First-principles data

compound	symmetry	method	remark	mean electron mass [m_e]
KAlPH	P6<sub>3</sub>mc	PBEsol	-	0.42
SrZnO2	R-3m	r2SCAN+D4	-	0.55
ordered Hf<sub>0.2</sub>Zr<sub>0.8</sub>S<sub>2</sub>	C2/m	rVV10	doubtful	0.67
Ca<sub>4</sub>H<sub>7</sub>F	P-43m	PBEsol	-	0.55
H<sub>5</sub>NI<sub>2</sub>	Imm2	r2SCAN+D3(BJ)	-	0.35
InGaAl4Te6	#8	r2SCAN+D3(BJ)	-	0.39
ordered Ba<sub>0.75</sub>Ca<sub>0.25</sub>Se	Cmmm	mBEEF	doubtful	0.47
Mg<sub>2</sub>Au<sub>4</sub>Se<sub>5</sub>S<sub>3</sub>	P1	PBEsol	-	0.66